Simulation summary

We ran rev-vdW-DF2 on SbSe$_{2}$ in No. 5 and found that its hole effective mass (harmonic mean over directions) is 0.191 m_0.